According to TASK on r²SCAN geometries, GaP (F-43m) with 6.25% of the P atoms replaced by Si (1.5×10²¹ cm⁻³) (periodic array of neutral dopants, at the undoped r2SCAN lattice, no spin-orbit coupling) (remark: not checked against measurements) has a Fermi level below the valence band edge (undoped host with as many holes in jellium) of 0.353 eV.